Computed values

crystal; space group; system; functional; remark; result; lab value
WCrN2; P-3m1; -; LDA; doubtful; "density of states within about 0.2 eV of the Fermi level 0.657 states/eV per atom; mean Fermi velocity 4.527 10⁵ m/s"; -
tetragonal Sr2TiCoO6; P4/mmm, no. 123; +3% axial strain in the [001] direction; LDA; doubtful: the k-mesh, or the interpolation on it, may be too coarse; net moment 0.17 μB per atom; -
trigonal CaHfMoO6; P312, no. 149; -; PBE; -; calculated smallest direct gap 2.878 eV; -
tetragonal Mn2GaAl2Pb; P4mm, no. 99; -; PET-OMat-S (machine-learned potential); -; lowest optical phonon at the zone centre (negative if imaginary) 77.43 cm⁻¹; -
tetragonal Mn3FeNi12; P4/mmm, no. 123; -; SevenNet-l3i5 (machine-learned potential); -; volume 11.2 Å³ per atom; -
CsHgIBr2; P4/mmm; -; r2SCAN+D3(BJ); -; density of states within about 0.2 eV of the Fermi level 0.107 states/eV per atom; -
GaAl3PSbAs2; Amm2; -; SevenNet-0+D3(BJ) (machine-learned potential); -; volume 23.2 Å³ per atom; -
monoclinic ordered Sn0.25Ge0.75Se0.75Te0.25; Pm, no. 6; -; rev-vdW-DF2; -; energy of formation -0.24 eV per atom; -
rhombohedral BiSb3SeTe5; R3m, no. 160; -3% axial strain in the [1-100] direction; PET-MAD-S 1.6+D3(BJ) (machine-learned potential); -; volume 31.9 Å³ per atom; -
tetragonal K2SnCl6; P4/mnc; +1.5% uniaxial strain along [001]; PBE; -; "energy relative to the unstrained cell 0.177 meV/atom; uniaxial stress, positive in tension 0.173 GPa"; -
Ge4SSeTe2; C2/m; at 1 GPa; LDA; -; "longest distance from Se to its first shell of neighbours 2.761 Å; change in volume -1.504 %"; -
orthorhombic TiO2; Pnma, no. 62; applied [100]–[010] shear of +2.25%; PBEsol; without LO-TO splitting; top optical phonon 1007 cm⁻¹; unstrained TiO2 (rutile, P42/mnm): highest zone-centre phonon 826 cm⁻¹ (Raman-active B2g mode)